Q: What does DFT-HSE06 give for a native vanadium interstitial in scheelite-type YVO₄ (remark: further charges may be stable)?
A: The transition level ε(+5/+4) measured from the VBM is 0.48 eV, the transition level ε(+5/+4) measured down from the CBM is 3.92 eV, the transition level ε(+4/+3) measured from the VBM is 0.97 eV, the transition level ε(+4/+3) measured down from the CBM is 3.43 eV, the transition level ε(+3/+2) measured from the VBM is 1.96 eV and the transition level ε(+3/+2) measured down from the CBM is 2.43 eV.

Task: estimate the r²SCAN with HSE06 band edges result for a N substitutional on O (NO) in BaWO₄ (P2₁/c, #14) (site 4e at 0.22 0.73 0.55).
Answer: transition level ε(+3/+2) measured from the VBM 0.81 eV, transition level ε(+3/+2) measured down from the CBM 4.33 eV, transition level ε(+2/+1) measured from the VBM 1.76 eV, transition level ε(+2/+1) measured down from the CBM 3.38 eV, transition level ε(+1/0) measured from the VBM 2.10 eV and donor ionization energy (+1/0) 3.03 eV

Task: estimate the DFT-r2SCAN result for a neutral P monovacancy (VP) in chalcopyrite MgSiP₂ (P-rich).
Answer: defect formation enthalpy ΔH_f 3.29 eV

Q: What does r²SCAN+rVV10 with HSE06 band edges give for a Sc-on-Ge antisite (ScGe) in Sc₂GeTe₄ (C2/m, #12) (in the growth that favours it most)?
A: The formation energy (E_F = E_g/2) is 0.07 eV.